DFT results

Formula  Space group  System  Method  Result
BaZnSiO4  P6_3, no. 173  mobile electrons  r2SCAN + spin-orbit coupling  absolute Seebeck coefficient S(T = 900 K) at doping level N = 1e+18 cm⁻³ -544 μV/K; absolute Seebeck coefficient S(T = 900 K) at doping level N = 1e+19 cm⁻³ -348 μV/K; absolute Seebeck coefficient S(T = 900 K) at doping level N = 1e+20 cm⁻³ -165 μV/K
Ca2Hf7O16  R-3  holes  r2SCAN + spin-orbit coupling  absolute Seebeck coefficient S(T = 900 K) at doping level N = 1e+18 cm⁻³ 777 μV/K; absolute Seebeck coefficient S(T = 900 K) at doping level N = 1e+19 cm⁻³ 578 μV/K; absolute Seebeck coefficient S(T = 900 K) at doping level N = 1e+20 cm⁻³ 380 μV/K; absolute Seebeck coefficient S(T = 900 K) at doping level N = 1e+21 cm⁻³ 187 μV/K